DFT results

When the reaction MoCl5 → MoCl4* + Cl* at a full inhibitor layer of acetylacetone (enol) (bound by Hacac → C5H7O2* + ½ H2; 2.7 per nm²) on Co(0001) (clean surface) (cell footprint 1.47 nm²) is calculated with rev-vdW-DF2//r2SCAN+rVV10 (remark: not checked against measurements; the top may be a constrained point on the way into the layer), the transition-state energy relative to the separated reactants is -0.68 eV.